According to HSE06, In on Si's site with added H near the interface of pseudomorphic Si0.75Ge0.25 on Si(001) (3.4 Å into the Si from interface 1) (remark: one site in one model; one charge is only metastable; the passivant doesn't stay bonded at the defect; this method missed its lab check) has a transition level above valence band of Si0.75Ge0.25 (0/-1) of 1.78 eV and a transition level above valence band of Si0.75Ge0.25 (0/-2) of 1.16 eV.
At the r2SCAN+rVV10//rev-vdW-DF2 level, SiH₂CH₃ on the Si/Ti-terminated (0001) surface of Ti₅Si₃ (remark: the same calculation in rev-vdW-DF2 missed its lab check; run without spin, with rev-vdW-DF2's change with spin added; the program warned about an electronic state) shows a formation energy (against CH4(g), SiH4(g) and H2(g)) of -2.06 eV.
At the r2SCAN-D4/SMD//B3LYP-D4 level, the aqueous cleavage of the Si-O bond of SiF-O at a corner of the cube Si8O12, whose other corners bear H (a cluster model of SiO2) by OH⁻ (explicit solvation by 3 further H2O, 1 mol dm⁻³ etchant, by an associative mechanism) (remark: this method missed its lab check) shows a Gibbs energy of the reactant complex relative to the separated reactants (25 °C) of 35.4 kJ/mol, a Gibbs energy of the first transition state relative to the separated reactants (Si-O forms, 25 °C) of 49.4 kJ/mol, a Gibbs energy of the intermediate relative to the separated reactants (adduct, 25 °C) of -28.7 kJ/mol, a Gibbs energy of the second transition state relative to the separated reactants (Si-O breaks, 25 °C) of 4.6 kJ/mol and a Gibbs energy of the product complex relative to the separated reactants (25 °C) of -38.8 kJ/mol.
At the optB88-vdW//rev-vdW-DF2 level, the dissociation of adsorbed SiH₃CH₃ into adsorbed SiH₂CH₃ and H on PF₃-precovered Co/Si-terminated CoSi(100) (4.3 PF₃/nm²) (cell cross-section 1.17 nm^2) (remark: the same calculation in rev-vdW-DF2 missed its lab check on clean surfaces' barriers) shows an activation barrier from the adsorbed reactant of 0.27 eV, a reverse activation barrier from the separately adsorbed products of 0.09 eV, an energy of the transition state relative to the gas-phase reactant of -0.89 eV and an energy of the transition state less that on the clean surface, both relative to the gas of -0.01 eV.
At the r2SCAN+rVV10//rev-vdW-DF2 level, the reaction Ir(CH2CHCHCH2)(Cp)* + O* → Ir(cyclo[CCHCHCHCH])(CH2CHCHCH2)* + OH* on Ir(100) (remark: the same calculation in rev-vdW-DF2 missed its lab check) shows an activation barrier from the separately adsorbed reactants of 0.14 eV.
At the ωB97X-D3(BJ) level, the gas-phase formation of Hf(CH₃O)₄ and HF from Hf(CH₃O)₃F and CH₃OH by protonolysis shows a reaction entropy at 298 K and 1 bar of -22.9 J/(mol K) and a zero-point contribution to the reaction enthalpy of -8.1 kJ/mol.
According to B3LYP-D4/C-PCM, the Al₂O₃ model cluster AlF₂(H₂O)-OAl(OH)₂(H₂O) at the second transition state of its aluminum–oxygen bond scission by H₃PO₄ in aqueous medium (3 further explicit waters, etchant at 1 mol/L, a path on which the metal first binds the new group; at this point: Al-O breaks) has a magnitude of the imaginary frequency of 67 cm-1.
At the r²SCAN level, interstitial hydrogen near the interface between SiO₂ and Ge(001) (d = 5.6 Å from interface 2 into a-SiO₂, bonding: 1 O (q = +1), 1 Si (q = -1)) (remark: one site in one model; its depth differs with its charge; the same calculation in HSE06 missed its lab check) shows an effective correlation energy U (charge 0) of -1.88 eV.
At the PBEsol on HSE06 geometries level, a complex of a beryllium atom occupying a gallium lattice site and a chlorine atom occupying an oxygen lattice site in monoclinic Ga₂O₃ (charge +1, spin 1/2, on the Ga site with 4 O at a mean 1.84 Å and the O site with 3 Ga at a mean 1.91 Å, about C1 symmetry, nucleus: Ga with 4 O at 1.82 to 1.94 Å, 1.94 Å from the atom with the most spin) (remark: the isotropic part lacks core polarization) shows an isotropic ⁶⁹Ga hyperfine coupling a of -49.8 MHz and an axial ⁶⁹Ga hyperfine coupling b (A∥ = a + 2b) of 1.24 MHz.
At the PBEsol on HSE06 geometries level, a bromine atom occupying an oxygen lattice site in monoclinic HfO₂ (charge +2, spin 1/2, on the O site with 3 Hf at a mean 2.08 Å, about C1 symmetry, nucleus: Hf with 7 O at 2.04 to 2.30 Å, 2.12 Å from the atom with the most spin) (remark: this charge is never the stable one; the isotropic part lacks core polarization) shows an isotropic ¹⁷⁷Hf hyperfine coupling a of -11.7 MHz and an axial ¹⁷⁷Hf hyperfine coupling b (A∥ = a + 2b) of -0.40 MHz.
At the RPBE on rescaled r2SCAN geometries level, the Cu-B pair (Cu on Al's site and interstitial B) in Al (Fm-3m) (108-site supercell, 2.11 Å apart, sharing no host neighbours, B beside 5 Al) (remark: not checked against measurements; may not be converged with the k-mesh) shows a binding energy (positive if they attract) of -0.035 eV.
At the rev-vdW-DF2 level, Me-amd adsorbed on Si-terminated NiSi2(111) precovered with 5.2 CH3 per nm² (1.15 nm² cell, Me-amd: N,N'-dimethylacetamidinate) shows a net Bader charge on the adsorbate of -0.87 e, a work function change on adsorption of -1.03 eV and a highest harmonic wavenumber of the adsorbate of 3078 cm-1.